NaTbMo2O8 (I-4) | r2SCAN | density: 5.49 g/cm³
RbBeAs (P6_3/mmc) | r2SCAN+rVV10 | volume: 24 Å³/atom